An O atom (neighbours Ga at 1.82 Å (which has 4 O), Zn at 1.90 Å (4 O), In at 2.18 Å (5 O); 3.05 Å from the defect) at an O vacancy (charge 0; the missing O was bonded to 2 Ga and 1 Zn; nearest metals Ga at 1.7 Å, Ga at 1.7 Å, Zn at 2.8 Å, Ga at 3.2 Å and Ga at 3.3 Å) in amorphous indium gallium zinc oxide with an atomic ratio of In:Ga:Zn = 1:3:2 was studied in HSE06 ΔSCF on r²SCAN geometries (remark: not checked against measurements; a learned potential made the glass), where its O 1s core-level binding energy shift relative to the O average in the defect-free film equals -0.32 eV.
A hydroxyl's O at interstitial H (charge +1) in amorphous indium gallium zinc oxide with an atomic ratio of In:Ga:Zn = 2:1:2 was studied in LAK ΔSCF on r²SCAN geometries (remark: a learned potential made the glass; without the cell's charged background, about 0.2 eV higher per unit of positive charge; some sites aren't minima in HSE06; some sites include a lasting rearrangement of the glass), where its O 1s core-level shift (CLS) from the mean O 1s binding energy of the defect-free film, averaged over the 4 sites with 1 In and 1 Zn nearest neighbours equals 1.40 eV and its O 1s core-level shift (CLS) from the mean O 1s binding energy of the defect-free film, averaged over the 4 sites with 1 In and 2 Zn nearest neighbours equals 1.99 eV.
Within PBEsol ΔSCF on r²SCAN+rVV10 geometries, an O atom (in C4H12NO3Si; bonded to H and O; donating an H bond to O) of the adsorbed product of the step O-SiH2(NEt2)* + O3 → O-SiH(NEt2)(OOOH)* (earlier: SiH2(NEt2)2 binds at O-H and loses NEt2 as HNEt2) on α-cristobalite SiO2(101) with 4.9 single silanols per nm² (coverage 0.61 per nm²) (remark: not checked against measurements; the product may have lower forms; less sure, as electrons probably drifted into a level that the hole pulls down) is found to have an O 1s binding energy shift relative to O bonded to O in gas-phase O<sub>3</sub> of -2.01 eV.
Within LAK ΔSCF on r²SCAN geometries, an O atom (of a hydroxyl; neighbours Ga at 2.09 Å (which has 4 O), In at 2.40 Å (6 O), In at 2.40 Å (6 O); H at 0.973 Å; 0.97 Å from the defect) at interstitial H (charge -1; as a hydroxyl; nearest metals Ga at 2.6 Å, In at 2.6 Å, In at 2.6 Å, Ga at 3.1 Å and In at 3.2 Å) in amorphous In-Ga oxide (In:Ga = 1:1) (remark: a learned potential made the glass; it may ionize in a larger cell; metals trap two of the electrons, and in HSE06 such forms are almost never as stable as charge +1; includes a lasting rearrangement of the glass; without the cell's charged background, about 0.2 eV higher per unit of positive charge) is found to have an O 1s core-level binding energy shift relative to the O average in the defect-free film of 0.80 eV.
Within r²SCAN ΔSCF on HSE06 geometries, an O atom (bonded to 1 H at 0.98 Å and 2 Hf at 2.04 to 2.17 Å; bonded to the added H; 0.7 Å into the monoclinic HfO2 from the interface) at interstitial H (charge +1; 0.2 Å into the monoclinic HfO2 from the interface) in a stack of layer of (001)-oriented m-HfO<sub>2</sub> with an amorphous SiO<sub>2</sub> underlayer (remark: atoms' shifts narrowly missed their lab check; one small model of the interface) is found to have an O 1s core-electron binding energy (CEBE) minus its mean inside the monoclinic HfO<sub>2</sub> without the defect of 1.86 eV.
An O atom (neighbours Zn at 1.88 Å (which has 4 O), Zn at 1.96 Å (3 O), Ga at 1.98 Å (6 O), Zn at 2.09 Å (4 O); 2.62 Å from the defect) at interstitial H (charge -1; as H on metal; nearest metals Zn at 1.6 Å, Zn at 1.8 Å, Zn at 2.9 Å, In at 3.3 Å and Ga at 3.5 Å) in amorphous indium gallium zinc oxide with an atomic ratio of In:Ga:Zn = 1:2:1 was studied in LAK ΔSCF on r²SCAN geometries (remark: not checked against measurements; a learned potential made the glass; usually not the lowest form at this charge; includes a lasting rearrangement of the glass; without the cell's charged background, about 0.2 eV higher per unit of positive charge), where its O 1s core-level binding energy shift relative to the O average in the defect-free film equals -0.27 eV.
Within r²SCAN ΔSCF, an O atom (neighbours Ga at 1.80 Å (which has 4 O), Ga at 1.82 Å (5 O), Zn at 2.09 Å (5 O); 3.04 Å from the defect) at an O vacancy (charge +2; the missing O was bonded to 3 Ga; nearest metals Ga at 2.6 Å, Ga at 2.7 Å, Ga at 2.8 Å, Ga at 3.0 Å and Ga at 3.4 Å) in a-GaZnO (Ga:Zn = 5:1) (remark: not checked against measurements; a learned potential made the glass; without the cell's charged background, about 0.2 eV higher per unit of positive charge) is found to have an O 1s core-level binding energy shift relative to the O average in the defect-free film of -0.53 eV.
Within r²SCAN ΔSCF on HSE06 geometries, an O atom (bonded to 3 Hf at 2.03 to 2.24 Å; 2.5 Å from the defect's centre; 3.3 Å into the amorphous HfO2 from the interface) at an O vacancy (charge 0; 1.9 Å into the amorphous HfO2 from the interface) in a stack of a-HfO<sub>2</sub>/a-InGaZnO<sub>4</sub> stack (remark: atoms' shifts narrowly missed their lab check; one small model of the interface; includes a wider rearrangement of the stack; atoms move off their sites; the carrier is trapped on other atoms nearby) is found to have an O 1s core-level shift relative to the same atom in the defect-free structure of 0.39 eV.
Within r²SCAN ΔSCF, an O atom (neighbours Zn at 1.96 Å (which has 4 O), In at 2.11 Å (5 O), In at 2.17 Å (4 O), In at 2.37 Å (6 O); 2.52 Å from the defect) at an O vacancy (charge +2; the missing O was bonded to 4 In; nearest metals In at 2.2 Å, In at 2.3 Å, In at 2.4 Å, In at 2.8 Å and Zn at 3.2 Å) in a-InZnO (In:Zn = 1:1) (remark: not checked against measurements; a learned potential made the glass; without the cell's charged background, about 0.2 eV higher per unit of positive charge) is found to have an O 1s core-level binding energy shift relative to the O average in the defect-free film of 0.94 eV.
Within r²SCAN ΔSCF on HSE06 geometries, an O atom (bonded to 2 Al at 1.80 to 1.83 Å and 1 Ga at 1.95 Å; 2.6 Å from the defect's centre; 1.2 Å into the amorphous Al2O3 from the interface) at an O vacancy (charge 0; 0.8 Å into the β-Ga2O3 from the interface) in a stack of amorphous Al2O3 on β-Ga2O3(-201) (remark: atoms' shifts narrowly missed their lab check; one small model of the interface; the glass has partly ordered; includes this model's interface dipole) is found to have an O 1s core-level shift relative to the mean line in defect-free β-Ga<sub>2</sub>O<sub>3</sub> of 1.01 eV.
Within LAK ΔSCF on r²SCAN geometries, an O atom (of a hydroxyl; neighbours In at 2.13 Å (which has 5 O), In at 2.16 Å (6 O); H at 0.986 Å; 0.99 Å from the defect) at interstitial H (charge -1; as a hydroxyl; nearest metals In at 2.4 Å, In at 2.5 Å, In at 2.7 Å, In at 2.9 Å and Ga at 3.2 Å) in amorphous indium gallium zinc oxide with an atomic ratio of In:Ga:Zn = 10:1:1 (remark: a learned potential made the glass; it may ionize in a larger cell; metals trap two of the electrons, and in HSE06 such forms are almost never as stable as charge +1; includes a lasting rearrangement of the glass; without the cell's charged background, about 0.2 eV higher per unit of positive charge) is found to have an O 1s core-level binding energy shift relative to the O average in the defect-free film of 1.04 eV.
An O atom (neighbours Ga at 1.85 Å (which has 4 O), Ga at 1.89 Å (5 O), Ga at 1.94 Å (5 O); 2.37 Å from the defect) at an O vacancy with one H 4.3 Å away (charge +1; as H on metal; the missing O was bonded to 1 In and 2 Ga; the metals nearest to the vacant site are Ga at 1.9 Å, In at 2.0 Å, Ga at 2.3 Å, In at 2.9 Å and Ga at 3.5 Å) in a-InGaO (In:Ga = 1:2) was studied in LAK ΔSCF on r²SCAN geometries (remark: not checked against measurements; a learned potential made the glass; without the cell's charged background, about 0.2 eV higher per unit of positive charge), where its O 1s core-level binding energy shift relative to the O average in the defect-free film equals -0.18 eV.
Within HSE06 ΔSCF on r²SCAN+rVV10 geometries, an O atom (in CH3O3S; bonded to S, and to Y of the surface; one of 3 alike) of the adsorbed product of the step OH* + MeSO3H → O3SMe* + H2O on hydroxylated cubic bixbyite Y<sub>2</sub>O<sub>3</sub>(111) (3.1 bridging OH/nm²) (at a coverage of 0.52/nm²) (remark: not checked against measurements; the product may have lower forms) is found to have an O 1s binding energy minus that of O bonded to S in gaseous CH3SO3H of -1.69 eV.
Within LAK ΔSCF on r²SCAN geometries, an O atom (bonded to 2 Si at 1.59 to 1.66 Å with an angle of 166°; 2.2 Å from the defect's centre; 4.0 Å into the amorphous SiO2 from the electrode's outer plane) at an O vacancy (2.0 Å into the amorphous SiO2 from the electrode's outer plane) in a stack of a-HfO<sub>2</sub>/a-SiO<sub>2</sub> capacitor with TiN(001) top and bottom electrodes and an extra 1.7 O atoms per nm² (remark: atoms' shifts narrowly missed their lab check; one small model of the interface; the stack has a lower, rebuilt form; the shift's zero is unsure by a few tenths of an eV; includes this model's interface dipole) is found to have an O 1s binding energy shift with respect to the average in defect-free amorphous HfO<sub>2</sub> at 3–5.5 Å from the metal of 0.32 eV.
Within r²SCAN ΔSCF on HSE06 geometries, an O atom (bonded to 2 Hf at 1.96 to 1.99 Å with an angle of 128°; 4.0 Å from the defect's centre; 2.4 Å into the amorphous HfO2 from the interface) at an O vacancy (charge 0; 3.2 Å into the amorphous HfO2 from the interface) in a stack of HfO<sub>2</sub> film on the Si(001) substrate (remark: atoms' shifts narrowly missed their lab check; one small model of the interface) is found to have an O 1s core-electron binding energy shift (ΔCEBE), zeroed at the interior average of the amorphous HfO<sub>2</sub> film without the defect of -0.37 eV.
An O atom (bonded to 1 Ti at 1.84 Å and 1 Ta at 1.92 Å with an angle of 153°; 3.5 Å from the defect's centre; 2.0 Å into the amorphous Ta2O5 from the electrode's outer plane) at interstitial H (2.4 Å into the amorphous Ta2O5 from the electrode's outer plane) in a stack of amorphous Ta2O5 between TiN(001) electrodes with 5.2 more O per nm² was studied in LAK ΔSCF on r²SCAN geometries (remark: atoms' shifts narrowly missed their lab check; one small model of the interface), where its O 1s core-level shift relative to the same atom in the defect-free structure equals 0.37 eV.